First-principles data

| crystal | case | functional | remark | result |
|---|---|---|---|---|
| a Ga vacancy near the interface of SiO2 on the polar faces of Al0.25Ga0.75N | 3.2 Å into the Al0.25Ga0.75N from interface 1, the metal face, (0001), of Al0.25Ga0.75N against SiO2, at a site bonded to 4 N | HISS | one site in one model; the same calculation in HSE06 missed its lab check | U_eff = E(q+1) + E(q−1) − 2E(q) at q = -1 0.41 eV |
| O vacancy close to the Si(001)/Al2O3 interface | 2.3 Å inside the a-Al2O3 layer, measured from interface 2 at the lower Si (001) face, site with 3 Al neighbours | TASK | one site in one model; includes a wider rearrangement of the stack; not converged with the cell's size; a lower structure may be missing; the same calculation in HSE06 missed its lab check | U_eff = E(q+1) + E(q−1) − 2E(q) at q = +1 0.04 eV |
| Zn_Al defect near the interface between amorphous Al2O3 and the amorphous InGa3Zn2O8 beneath it | interface 2, depth 2.0 Å into a-Al2O3, 4 oxygen neighbors | HSE06 | one site in one model; involves a charge at which the stack's own anions bond to each other; not converged with the cell's size; this method missed its lab check | U_eff = E(q+1) + E(q−1) − 2E(q) at q = 0 -0.10 eV |
| Al on Ga's site near the interface of amorphous Al2O3 on amorphous InGaZnO4 | 2.2 Å into the amorphous InGaZnO4 from interface 1, at a site bonded to 5 O | HSE06 | one site in one model; includes a wider rearrangement of the stack; involves a charge at which the stack's own anions bond to each other; this method missed its lab check | U_eff = E(q+1) + E(q−1) − 2E(q) at q = +1 -1.00 eV |
| O interstitial in amorphous In-Ga-Zn-O (In:Ga:Zn = 3:2:1) | at a site where it sits at charge 0 as a peroxide ion, one O bonded to In at 2.28, 2.43 and 2.49 Å, the other O to In at 2.14, 2.20 and 2.43 Å | HISS | a learned potential made the glass; not checked against measurements, and a related check on crystals missed; a single hole may be bound too weakly; one site in one model; a lower form of another sort isn't counted | effective correlation energy U_eff -0.22 eV |
| interstitial oxygen near the interface between amorphous HfO2 and the underlying amorphous SiO2 | 4.0 Å inside a-SiO2 from interface 1, coordinated by 2 O (q = +2) or 3 Hf (q = -2) | r²SCAN | one site in one model; the defect moves or rebonds away from this site; its depth differs with its charge; the same calculation in HSE06 missed its lab check | U_eff = E(q+1) + E(q−1) − 2E(q) at q = +1 0.36 eV; U_eff = E(q+1) + E(q−1) − 2E(q) at q = 0 0.54 eV |
| H interstitial near the Si3N4–Si(111) interface | 0.6 Å inside a-Si3N4 from interface 1, coordinated by 1 N (q = +1) or 1 Si (q = -1) | HSE06 | one site in one model; its rebonding leaves an atom further out short of a bond; its depth differs with its charge; this method missed its lab check | U_eff = E(q+1) + E(q−1) − 2E(q) at q = 0 -3.18 eV |
| vacant oxygen site near the boundary between (11-20)-oriented ZnO and its amorphous Al2O3 overlayer | ZnO side of interface 2, depth 2.4 Å, 4 Zn first neighbours | HSE06 | one site in one model; not converged with the cell's size; this method missed its lab check | U_eff = E(q+1) + E(q−1) − 2E(q) at q = +1 -0.37 eV |
| a Si vacancy near the interface of SiO2 on Si(111) | 1.5 Å into the Si from interface 2, at a site bonded to 4 Si | TASK | one site in one model; the defect moves or rebonds away from this site; includes a wider rearrangement of the stack; the carrier is trapped on other atoms nearby; the same calculation in HSE06 missed its lab check | U_eff = E(q+1) + E(q−1) − 2E(q) at q = 0 1.37 eV |
| Si on C's site near the interface of nitrided SiO2 on the polar faces of 4H-SiC | 0.4 Å into the 4H-SiC from interface 2, the C face, (000-1), of 4H-SiC against nitrided SiO2, at a site bonded to 1 O + 3 Si | HISS | one site in one model; a charge may be bound only by the small cell; the same calculation in HSE06 missed its lab check | U_eff = E(q+1) + E(q−1) − 2E(q) at q = 0 3.96 eV; U_eff = E(q+1) + E(q−1) − 2E(q) at q = -1 0.31 eV |
| interstitial O near the interface of HfO2 on Ge(001) | 1.1 Å into the Ge from interface 1, the upper (001) face of Ge against HfO2, bonded to 2 Ge at charge +2, bonded to 1 Ge + 1 Hf at charge -2 | HISS | one site in one model; includes a wider rearrangement of the stack; its rebonding leaves an atom further out short of a bond; not converged with the cell's size; its depth differs with its charge; the same calculation in HSE06 missed its lab check | U_eff = E(q+1) + E(q−1) − 2E(q) at q = 0 1.72 eV; U_eff = E(q+1) + E(q−1) − 2E(q) at q = -1 -1.38 eV |
| interstitial O near the interface of SiO2 on the polar faces of GaN | 6.2 Å into the amorphous SiO2 from interface 1, the Ga face, (0001), of GaN against SiO2, bonded to 1 O + 1 Si at charge +1, bonded to 1 Ga + 1 Si at charge -2 | HSE06 | one site in one model; its depth differs with its charge; this method missed its lab check | U_eff = E(q+1) + E(q−1) − 2E(q) at q = 0 1.27 eV; U_eff = E(q+1) + E(q−1) − 2E(q) at q = -1 1.35 eV |